Relaxed structures from a DFT study of the As vacancy at the As core of the Lomer edge dislocation in GaAs (F-43m)

They can include metastable forms and reference structures, such as a clean host or a free molecule. Learned potentials proposed many of the starting structures, and made any amorphous part.

The defect in the dipole's cell (As279Ga280, charge +3), relaxed in r2SCAN:
559
Lattice="19.9079 -20.1493 -2.0116 19.9108 20.1493 1.9971 0 0 16.0337" pbc="T T T"
Ga 19.718 -17.992 -0.01
As 21.905 -16.581 -0.011
As 17.748 -16.515 -0.01
Ga 20.437 -12.259 -0.011
Ga 24.425 -12.297 -0.012
Ga 16.537 -12.084 -0.01
Ga 12.657 -11.924 -0.008
As 26.504 -10.899 -0.011
As 22.447 -10.821 -0.012
As 10.619 -10.66 -0.007
As 18.542 -10.739 -0.011
As 14.645 -10.624 -0.011
Ga 8.618 -6.665 -0.002
Ga 12.601 -6.655 -0.011
Ga 16.511 -6.541 -0.011
Ga 20.384 -6.469 -0.01
Ga 24.389 -6.475 -0.01
Ga 28.473 -6.394 -0.011
Ga 32.578 -6.397 -0.013
As 10.613 -5.353 -0.005
As 6.714 -5.219 0
As 14.51 -5.207 -0.009
As 18.372 -5.024 -0.009
As 22.333 -5.024 -0.009
As 26.367 -4.982 -0.01
As 34.685 -4.991 -0.012
As 30.526 -4.871 -0.011
Ga 9.379 -1.23 -0.003
Ga 11.815 -1.234 -0.002
Ga 5.523 -0.819 0
Ga 15.684 -0.814 -0.006
Ga 1.507 -0.735 0.008
Ga 19.715 -0.737 -0.006
Ga 23.766 -0.698 -0.006
Ga 37.294 -0.69 0.006
Ga 27.87 -0.617 -0.004
Ga 33.213 -0.648 -0.04
As 19.505 -19.405 1.999
Ga 22.229 -15.158 1.981
Ga 18.268 -15.136 1.972
As 24.322 -13.753 1.988
As 20.297 -13.689 1.985
As 16.517 -13.479 1.989
Ga 22.461 -9.373 1.992
Ga 26.501 -9.408 1.992
Ga 10.619 -9.315 1.997
Ga 14.638 -9.294 2.005
Ga 18.542 -9.342 1.993
As 8.608 -8.007 2.002
As 12.626 -7.995 1.996
As 16.591 -7.908 1.996
As 20.483 -7.893 1.994
As 24.468 -7.937 1.993
As 28.511 -7.891 1.993
Ga 10.594 -4.024 1.999
Ga 6.822 -3.857 2.006
Ga 14.383 -3.846 1.994
Ga 18.173 -3.614 1.995
Ga 22.15 -3.593 1.995
Ga 26.241 -3.525 1.994
Ga 34.807 -3.535 1.992
Ga 30.539 -3.377 1.993
As 8.775 -2.51 1.997
As 12.429 -2.509 2.005
As 5.097 -2.213 2.002
As 16.12 -2.204 1.999
As 20.066 -2.141 1.997
As 24.081 -2.118 1.996
As 36.968 -2.129 1.99
As 28.248 -2.031 1.994
As 32.818 -2.029 1.991
Ga 8.138 1.908 1.998
Ga 13.036 1.905 2.003
Ga 3.956 2.1 2.001
Ga 17.197 2.096 2
Ga 21.247 2.146 1.998
Ga 25.234 2.212 1.996
Ga 35.336 2.311 1.989
Ga 28.98 2.714 1.993
Ga 32.758 2.729 1.992
As 10.598 3.096 2.001
As 6.179 3.458 1.998
As 14.999 3.451 2.006
As 19.133 3.572 2.003
As 23.144 3.63 1.999
As 26.908 3.929 1.994
As 30.836 4.22 1.992
Ga 8.595 7.705 2
Ga 12.631 7.706 2.001
Ga 16.708 7.85 2.003
Ga 20.705 7.887 2.002
Ga 24.603 8.004 1.998
Ga 28.52 8.166 1.993
As 10.613 9.226 2.001
As 14.63 9.249 2.001
As 18.691 9.32 2.003
As 22.616 9.389 2.001
As 26.517 9.471 1.997
Ga 24.629 13.585 2
Ga 16.756 13.667 2
Ga 20.759 13.667 2
As 18.81 15.116 1.998
As 22.771 15.109 1.998
Ga 14.483 -14.638 2.307
Ga 19.939 -18.01 4.002
As 22.027 -16.57 3.995
As 18.061 -16.516 3.998
Ga 20.436 -12.262 3.992
Ga 24.425 -12.298 3.993
Ga 16.555 -12.104 4.03
Ga 12.642 -11.95 4.026
As 26.505 -10.9 3.995
As 22.447 -10.823 3.993
As 10.618 -10.663 3.998
As 14.644 -10.652 4.001
As 18.546 -10.737 3.997
Ga 8.618 -6.665 4.007
Ga 12.599 -6.655 4.001
Ga 16.512 -6.541 4
Ga 20.384 -6.469 3.998
Ga 24.389 -6.475 3.997
Ga 28.473 -6.394 3.997
Ga 32.578 -6.397 3.998
As 10.612 -5.353 4.004
As 6.714 -5.22 4.008
As 14.51 -5.208 4
As 18.373 -5.023 4
As 22.333 -5.024 3.999
As 26.367 -4.982 3.997
As 34.685 -4.991 3.996
As 30.526 -4.871 3.997
Ga 9.378 -1.23 4.002
Ga 11.815 -1.234 4.005
Ga 5.523 -0.819 4.003
Ga 15.684 -0.814 4.001
Ga 1.506 -0.735 3.998
Ga 19.716 -0.736 4
Ga 23.766 -0.697 3.998
Ga 37.293 -0.69 3.973
Ga 27.869 -0.616 3.992
Ga 33.212 -0.648 4.023
As 7.722 0.526 4.003
As 13.486 0.521 4.01
As 3.641 0.693 4.007
As 17.574 0.694 4.006
As 21.619 0.745 4.003
As 25.669 0.815 4.002
As 35.373 0.805 3.99
As 29.365 1.344 3.984
As 31.848 1.368 3.956
Ga 10.608 4.626 4.003
Ga 6.383 4.9 3.999
Ga 14.826 4.898 4.007
Ga 18.893 4.996 4.004
Ga 22.873 5.043 4
Ga 26.702 5.295 3.992
Ga 30.54 5.528 3.973
As 8.568 6.197 4.002
As 12.648 6.199 4.005
As 16.8 6.392 4.007
As 20.831 6.462 4.005
As 24.69 6.625 3.998
As 28.549 6.818 3.984
As 32.506 6.869 3.979
Ga 10.616 10.731 4.004
Ga 14.639 10.74 4.004
Ga 18.682 10.768 4.006
Ga 22.604 10.783 4.005
Ga 26.511 10.817 4.001
As 16.674 12.206 4.004
As 20.664 12.241 4.004
As 24.561 12.215 4.003
As 12.628 12.257 4.004
Ga 18.992 16.546 4.002
Ga 22.959 16.522 4.002
As 21.07 17.999 4
As 19.54 -19.408 6.005
Ga 18.298 -15.1 6.003
Ga 22.256 -15.149 6
As 20.327 -13.675 6.002
As 24.341 -13.747 6
As 16.487 -13.511 6.008
Ga 22.461 -9.375 5.999
Ga 26.502 -9.409 6
Ga 10.62 -9.32 6.008
Ga 14.637 -9.307 6.009
Ga 18.543 -9.345 6.006
As 8.609 -8.011 6.008
As 12.628 -8.001 6.003
As 16.589 -7.915 6.002
As 20.483 -7.893 6.002
As 24.469 -7.937 6
As 28.512 -7.892 6
Ga 10.592 -4.024 6.007
Ga 6.823 -3.857 6.012
Ga 14.383 -3.846 6.001
Ga 18.173 -3.613 6.003
Ga 22.148 -3.594 6.002
Ga 26.237 -3.525 6
Ga 34.818 -3.539 6.001
Ga 30.519 -3.385 6.005
As 8.774 -2.508 6.004
As 12.428 -2.51 6.012
As 5.097 -2.211 6.008
As 16.119 -2.204 6.007
As 20.065 -2.14 6.005
As 24.077 -2.117 6.003
As 32.809 -2.052 6.01
As 36.963 -2.111 5.986
As 28.239 -2.026 5.999
Ga 8.172 1.908 6.007
Ga 13.034 1.905 6.011
Ga 4.039 2.094 6.01
Ga 17.182 2.095 6.008
Ga 21.209 2.142 6.006
Ga 25.154 2.199 6.004
Ga 35.943 2.164 5.99
Ga 32.251 2.646 5.997
Ga 28.82 2.672 5.986
As 10.609 3.098 6.008
As 6.226 3.46 6.006
As 14.993 3.452 6.014
As 19.111 3.575 6.011
As 23.092 3.633 6.007
As 26.796 3.927 5.998
As 34.287 3.889 6.041
As 30.551 4.277 6.004
Ga 8.596 7.705 6.006
Ga 12.631 7.706 6.008
Ga 16.708 7.85 6.01
Ga 20.706 7.886 6.008
Ga 24.604 8.001 6.003
Ga 28.527 8.155 5.993
As 10.613 9.226 6.008
As 14.63 9.249 6.009
As 18.691 9.32 6.01
As 22.617 9.387 6.007
As 26.522 9.463 5.998
Ga 24.628 13.585 6.008
Ga 16.756 13.667 6.008
Ga 20.759 13.666 6.008
As 18.81 15.116 6.006
As 22.771 15.109 6.005
Ga 19.949 -18.01 8.007
As 22.037 -16.569 8.005
As 18.072 -16.514 8.006
Ga 24.433 -12.294 8.005
Ga 20.446 -12.25 8.005
Ga 16.557 -12.122 8.007
Ga 12.639 -11.962 8.009
As 26.51 -10.897 8.005
As 22.457 -10.817 8.005
As 10.619 -10.665 8.01
As 14.645 -10.664 8.006
As 18.542 -10.743 8.006
Ga 8.619 -6.669 8.014
Ga 12.599 -6.657 8.005
Ga 16.511 -6.543 8.005
Ga 20.384 -6.47 8.006
Ga 24.388 -6.477 8.005
Ga 28.469 -6.398 8.007
Ga 32.579 -6.399 8.006
As 10.612 -5.354 8.011
As 6.716 -5.221 8.015
As 14.51 -5.209 8.006
As 18.371 -5.025 8.007
As 22.332 -5.025 8.006
As 26.365 -4.983 8.004
As 34.689 -4.993 8.005
As 30.523 -4.876 8.007
Ga 9.381 -1.233 8.011
Ga 11.816 -1.236 8.013
Ga 5.535 -0.823 8.014
Ga 15.68 -0.815 8.01
Ga 1.527 -0.747 8.014
Ga 19.706 -0.738 8.009
Ga 23.745 -0.702 8.008
Ga 37.313 -0.711 8
Ga 27.832 -0.63 8.006
Ga 33.222 -0.646 8.005
As 7.732 0.527 8.01
As 13.485 0.52 8.018
As 3.66 0.693 8.014
As 17.567 0.694 8.014
As 21.604 0.746 8.011
As 25.639 0.815 8.01
As 35.419 0.809 8.005
As 29.287 1.342 8.003
As 31.772 1.33 8.01
Ga 10.613 4.626 8.013
Ga 6.399 4.902 8.011
Ga 14.825 4.898 8.016
Ga 18.886 4.998 8.014
Ga 22.86 5.047 8.011
Ga 26.69 5.298 8.003
Ga 34.383 5.325 8.031
Ga 30.531 5.575 8.007
As 8.578 6.201 8.012
As 12.649 6.2 8.014
As 16.796 6.395 8.016
As 20.822 6.466 8.015
As 24.678 6.628 8.009
As 28.526 6.837 8.006
As 32.538 6.842 8.006
Ga 10.616 10.73 8.012
Ga 14.64 10.739 8.013
Ga 18.683 10.767 8.013
Ga 22.605 10.781 8.012
Ga 26.513 10.812 8.004
As 16.675 12.206 8.012
As 20.665 12.24 8.012
As 24.563 12.211 8.009
As 12.629 12.255 8.013
Ga 22.958 16.525 8.007
Ga 18.989 16.557 8.004
As 21.07 18.007 8.002
As 19.54 -19.408 10.01
Ga 18.298 -15.099 10.009
Ga 22.257 -15.149 10.011
As 20.327 -13.675 10.009
As 24.341 -13.747 10.01
As 16.487 -13.511 10.006
Ga 22.461 -9.374 10.012
Ga 26.501 -9.41 10.011
Ga 10.619 -9.319 10.011
Ga 14.636 -9.307 10.001
Ga 18.543 -9.343 10.005
As 8.608 -8.009 10.021
As 12.628 -8 10.01
As 16.589 -7.914 10.009
As 20.484 -7.892 10.012
As 24.469 -7.936 10.012
As 28.51 -7.894 10.011
Ga 10.593 -4.025 10.014
Ga 6.825 -3.86 10.021
Ga 14.383 -3.847 10.008
Ga 18.171 -3.614 10.011
Ga 22.145 -3.596 10.012
Ga 26.231 -3.531 10.01
Ga 34.825 -3.54 10.009
Ga 30.522 -3.384 10.01
As 8.775 -2.509 10.013
As 12.429 -2.51 10.021
As 5.102 -2.214 10.018
As 16.118 -2.204 10.015
As 20.062 -2.141 10.014
As 24.072 -2.119 10.012
As 36.981 -2.126 10.006
As 28.231 -2.032 10.01
As 32.824 -2.043 10.008
Ga 8.177 1.907 10.015
Ga 13.034 1.904 10.02
Ga 4.048 2.094 10.018
Ga 17.178 2.094 10.017
Ga 21.202 2.142 10.015
Ga 25.141 2.2 10.014
Ga 35.934 2.193 10.005
Ga 28.797 2.677 10.01
Ga 32.26 2.671 10.009
As 10.611 3.098 10.018
As 6.233 3.461 10.015
As 14.991 3.452 10.023
As 19.106 3.576 10.02
As 23.082 3.634 10.017
As 26.779 3.933 10.011
As 34.288 3.918 10.006
As 30.535 4.274 10.009
Ga 8.6 7.706 10.017
Ga 12.632 7.706 10.018
Ga 16.707 7.851 10.02
Ga 20.702 7.889 10.019
Ga 24.599 8.003 10.015
Ga 28.514 8.173 10.01
As 10.615 9.227 10.017
As 14.63 9.249 10.018
As 18.689 9.322 10.02
As 22.613 9.39 10.019
As 26.51 9.474 10.014
Ga 24.631 13.582 10.014
Ga 16.76 13.666 10.016
Ga 20.76 13.668 10.014
As 18.811 15.121 10.01
As 22.774 15.109 10.011
Ga 19.939 -18.01 12.012
As 22.028 -16.57 12.016
As 18.061 -16.516 12.014
Ga 20.436 -12.262 12.018
Ga 24.425 -12.298 12.017
Ga 16.556 -12.103 11.982
Ga 12.642 -11.949 11.992
As 26.505 -10.9 12.016
As 22.448 -10.823 12.017
As 10.618 -10.662 12.021
As 14.645 -10.651 12.01
As 18.547 -10.736 12.014
Ga 8.618 -6.665 12.023
Ga 12.599 -6.655 12.01
Ga 16.512 -6.541 12.01
Ga 20.384 -6.469 12.016
Ga 24.388 -6.475 12.016
Ga 28.47 -6.397 12.014
Ga 32.579 -6.399 12.013
As 10.612 -5.352 12.02
As 6.714 -5.218 12.026
As 14.51 -5.208 12.015
As 18.372 -5.023 12.016
As 22.332 -5.024 12.017
As 26.366 -4.981 12.017
As 34.688 -4.992 12.013
As 30.524 -4.876 12.012
Ga 9.381 -1.234 12.021
Ga 11.816 -1.237 12.022
Ga 5.535 -0.823 12.023
Ga 15.68 -0.815 12.019
Ga 1.527 -0.747 12.024
Ga 19.705 -0.739 12.018
Ga 23.745 -0.702 12.017
Ga 37.314 -0.711 12.012
Ga 27.832 -0.631 12.015
Ga 33.222 -0.646 12.012
As 7.732 0.527 12.018
As 13.484 0.52 12.027
As 3.661 0.693 12.021
As 17.567 0.694 12.023
As 21.604 0.745 12.019
As 25.639 0.814 12.017
As 35.419 0.809 12.007
As 29.287 1.342 12.016
As 31.772 1.329 12.008
Ga 10.613 4.626 12.023
Ga 6.399 4.902 12.021
Ga 14.825 4.898 12.025
Ga 18.886 4.998 12.024
Ga 22.86 5.046 12.022
Ga 26.691 5.298 12.02
Ga 34.384 5.325 11.981
Ga 30.531 5.575 12.01
As 8.578 6.201 12.022
As 12.649 6.2 12.023
As 16.797 6.394 12.026
As 20.822 6.466 12.024
As 24.679 6.628 12.021
As 28.526 6.837 12.014
As 32.539 6.842 12.006
Ga 10.616 10.73 12.022
Ga 14.641 10.74 12.022
Ga 18.684 10.769 12.024
Ga 22.604 10.785 12.023
Ga 26.511 10.814 12.023
As 16.676 12.206 12.022
As 20.663 12.246 12.022
As 24.562 12.215 12.023
As 12.629 12.255 12.022
Ga 19.002 16.544 12.019
Ga 22.966 16.519 12.018
As 21.08 17.998 12.016
Ga 14.485 -14.632 13.703
As 19.505 -19.405 14.016
Ga 22.229 -15.158 14.03
Ga 18.269 -15.136 14.04
As 24.322 -13.753 14.021
As 20.297 -13.689 14.025
As 16.52 -13.477 14.024
Ga 22.461 -9.373 14.019
Ga 26.501 -9.408 14.019
Ga 10.619 -9.315 14.023
Ga 14.638 -9.294 14.005
Ga 18.542 -9.342 14.018
As 8.608 -8.007 14.028
As 12.627 -7.994 14.017
As 16.591 -7.908 14.016
As 20.483 -7.892 14.02
As 24.468 -7.936 14.02
As 28.511 -7.891 14.019
Ga 10.593 -4.024 14.024
Ga 6.822 -3.856 14.032
Ga 14.383 -3.846 14.018
Ga 18.172 -3.614 14.021
Ga 22.148 -3.593 14.022
Ga 26.237 -3.525 14.022
Ga 34.818 -3.539 14.017
Ga 30.519 -3.385 14.014
As 8.774 -2.508 14.023
As 12.428 -2.509 14.031
As 5.097 -2.211 14.028
As 16.119 -2.203 14.024
As 20.064 -2.14 14.023
As 24.077 -2.116 14.022
As 32.81 -2.052 14.007
As 36.963 -2.11 14.027
As 28.239 -2.025 14.022
Ga 8.172 1.908 14.024
Ga 13.034 1.904 14.029
Ga 4.039 2.094 14.025
Ga 17.182 2.094 14.026
Ga 21.21 2.142 14.024
Ga 25.154 2.198 14.023
Ga 35.944 2.164 14.021
Ga 32.25 2.646 14.021
Ga 28.82 2.672 14.034
As 10.609 3.097 14.028
As 6.226 3.46 14.024
As 14.993 3.452 14.031
As 19.112 3.574 14.029
As 23.092 3.632 14.026
As 26.796 3.927 14.025
As 34.287 3.888 13.971
As 30.55 4.277 14.013
Ga 8.595 7.704 14.028
Ga 12.631 7.706 14.028
Ga 16.709 7.85 14.029
Ga 20.706 7.887 14.029
Ga 24.604 8.002 14.026
Ga 28.527 8.155 14.027
As 10.613 9.226 14.027
As 14.631 9.249 14.027
As 18.691 9.32 14.029
As 22.617 9.389 14.027
As 26.522 9.464 14.028
Ga 24.628 13.587 14.027
Ga 16.76 13.666 14.026
Ga 20.759 13.67 14.028
As 18.81 15.122 14.029
As 22.771 15.112 14.026
As 7.722 0.526 16.025
As 13.486 0.521 16.036
As 3.642 0.694 16.029
As 17.573 0.694 16.031
As 21.619 0.745 16.027
As 25.67 0.814 16.024
As 35.374 0.806 16.021
As 29.365 1.344 16.035
Ga 10.608 4.626 16.033
Ga 6.383 4.9 16.032
Ga 14.826 4.898 16.034
Ga 18.893 4.996 16.033
Ga 22.873 5.043 16.032
Ga 26.702 5.295 16.03
Ga 30.54 5.528 16.044
As 8.568 6.197 16.032
As 12.648 6.199 16.032
As 16.8 6.393 16.034
As 20.831 6.462 16.033
As 24.69 6.625 16.03
As 28.549 6.818 16.035
As 32.505 6.869 16.033
Ga 10.615 10.731 16.03
Ga 14.64 10.74 16.03
Ga 18.682 10.768 16.032
Ga 22.605 10.783 16.03
Ga 26.511 10.818 16.027
As 16.675 12.206 16.03
As 20.664 12.241 16.03
As 24.561 12.215 16.029
As 12.628 12.255 16.03
Ga 22.958 16.526 16.031
Ga 18.989 16.558 16.035
As 21.07 18.008 16.031
As 31.849 1.369 16.062
